First-principles data

Q: What does rVV10 give for Ti₂NbCo₄Al₅ intermetallic (Pm, #6) ((100)-plane biaxial strain: -2.25%, cell clamped out of plane)?
A: The density of states within about 0.4 eV of the Fermi level is 0.754 states/eV per atom.

Task: estimate the vdW-DF-cx result for Nb2WMoO8 (Cmm2).
Answer: density of states within about 0.4 eV of the Fermi level 0.400 states/eV per atom